Calculated properties

PBE0-D3(BJ)/SMD//B3LYP-D4 predicts that HCl attack on an Al(OH)2(H2O)-NH2 cluster representing AlN with Al–N bond rupture in aqueous medium (reactants plus 3 explicit H2O, preformed etchant complex conc. 1 M, incoming group attaches to the metal first) (remark: this method missed its lab check; the change with temperature is unreliable; the metal has fewer neighbors than in many solids, so may react far more easily than its film; the metal may hold too few waters; ωB97M-V's barriers on metals are below measured ones) has a log10 of the Eyring rate per bond in s⁻¹ (80 °C, 1 mol/L of preassociated etchant) of 6.9.